Formula	Symmetry	Case	Functional	Remark	Result
KAuS	Cmcm	(100) surface, 15.7 Å film	GGA-PBEsol	-	surface energy γ 0.2 J m⁻²
HfZrTiN3	C2	-	GGA-PBEsol	-	average DOS within approximately ±0.4 eV of the Fermi level 0.375 states/eV per atom
NiAs-type SnCu (10-10) surface	-	3.6 Å thick film	r²SCAN	doubtful	average DOS within approximately ±0.2 eV of the Fermi level 0.483 states/eV per atom
tetragonal TiNbCN (110) surface	P4/mmm, No. 123	4.3 Å thick film	PET-OMat-S (machine-learned potential)	-	surface energy γ 1.3 J m⁻²